DFT results

With GGA-PBEsol, we obtain for cadmium pyrophosphate [C2/m] a formation energy of -1.92 eV per atom. With PET-OMat-S (machine-learned potential), we obtain for Ag$_{3}$Zn [Pm-3m] (in the unit cell of Pt$_{3}$Zn) (remark: without LO-TO splitting) a top zone-centre optical mode of 215 1/cm. Calculations on WPCl [P-6m2] (1 GPa) with optB86b-vdW yield a mean density of states in a window of roughly ±0.2 eV centred on E$_{F}$ of 0.635 states/eV per atom. With PET-OMAD-S (machine-learned potential), we obtain for ZrTi$_{5}$N$_{6}$ [C2/m] (+0.5% axial strain in the [100] direction) an E(ε) − E(0) of 0.243 meV/atom and a uniaxial normal stress (compression negative) of 1.597 GPa. Calculations on Zn$_{4}$SSe$_{2}$Te [P3m1] with GGA-PBEsol yield a cell volume per atom of 22.9 Å3/atom. Calculations on GeCr$_{2}$SiTe$_{6}$ [R3] with PBEsol0 (remark: doubtful: the step to a band edge, which was taken from another method's bands, may not hold here) yield a calculated energy band gap of 1.43 eV. Calculations on zincblende magnesium sulfide with rVV10 (remark: doubtful: it includes the strain energy of another functional's geometry) yield a total energy with respect to the NaCl-type structure of 0.80 meV/atom. Calculations on C16 Zr$_{2}$Fe (+0.5% axial strain in the [100] direction) with GGA-PBEsol yield a mean density of states in a window of roughly ±0.2 eV centred on E$_{F}$ of 1.011 states/eV per atom, an E(ε) − E(0) of 0.113 meV/atom and a uniaxial normal stress (compression negative) of 0.349 GPa.